Computed values

Task: estimate the r²SCAN+rVV10 result for orthorhombic Fr2TiTe3 (space group Cmcm).
Answer: volume 43.2 Å³/atom